Calculated properties

Within r2SCAN+rVV10, Si(111), with one H on each top Si atom, after replacing 2.6 H per nm² by Br (1.15 nm² cell) (remark: from a provisional projection) is found to have an avg. ICOHP (Si–Si back bonds, intact), before modification, surface Si binding 1 added Br of -5.55 eV and a post-modification mean ICOHP of surviving Si-Si back bonds at surface Si bonded to 1 added Br of -5.56 eV. rearranged OH-terminated amorphous SiO₂ after adsorption of 1.4 HF/nm² (1.45 nm² cell) was studied in r2SCAN+rVV10 (remark: a rebuilt layer, which a real surface needn't reach; from a provisional projection; one patch of a glass that a learned potential made), where its baseline mean ICOHP per surviving O–Si back bond, prior to modification, surface O that goes on to bond 1 added H equals -8.97 eV and its mean ICOHP of the intact O–Si back bonds after modification, for surface O bonded to 1 added H equals -9.43 eV.